First-principles data

LDA run on GeSb2S4 (space group R3m), -0.8% biaxial strain in the (0001) plane finished: volume per atom = 21 Å3/atom